DFT results

Calculations on Si replacing Se in MgZn₃Se₄ (P4̄3m, No. 215) (atomically ordered alloy) with r2SCAN with HSE06 band edges (remark: such peaks were too low in GaN) yield a luminescence band maximum for radiative capture of a hole by the defect with charge -1 of 0.99 eV. Calculations on Fe on In's site in InAl3As4 (P-43m) (an ordered alloy) with r2SCAN with HSE06 band edges (remark: such peaks were too low in GaN; this method missed its lab check on levels) yield a luminescence band maximum for radiative capture of a hole by the defect with charge -1 of 1.03 eV. Calculations on Re on Sn's site in Zn2SnO4 (P4122) with r2SCAN with HSE06 band edges (remark: such peaks were too low in GaN) yield a luminescence band maximum for radiative capture of a hole by the defect with charge +1 of 0.93 eV. With r2SCAN with HSE06 band edges, we obtain for Ta on Mg's site in MgAl2O4 spinel (Fd-3m) (remark: an unsure finite-size correction; such peaks were too low in GaN) a luminescence band maximum for radiative capture of a hole by the defect with charge +2 of 2.49 eV. With r2SCAN with HSE06 band edges, we obtain for W in an interstitial position in MgZn₇Se₈ (F4̄3m, No. 216) (atomically ordered alloy) (remark: a lower state may be missing; such peaks were too low in GaN) a luminescence band maximum for radiative capture of a hole by the defect with charge +1 of 1.25 eV. Calculations on Mo on Ga's site in GaAl3P4 (P-43m) (an ordered alloy) with r2SCAN with HSE06 band edges (remark: such peaks were too low in GaN) yield a luminescence band maximum for radiative capture of a hole by the defect with charge 0 of 1.26 eV. Calculations on Pd replacing B in zinc blende boron nitride with r2SCAN with HSE06 band edges (remark: such peaks were too low in GaN) yield a luminescence band maximum for radiative capture of a hole by the defect with charge -1 of 3.06 eV. With r2SCAN+rVV10 with HSE06 band edges, we obtain for P replacing Cd in Mg₃CdTe₄ (P4̄3m, No. 215) (atomically ordered alloy) (remark: a charge may not be stable; such peaks were too low in GaN) a luminescence band maximum for radiative capture of a hole by the defect with charge 0 of 0.77 eV.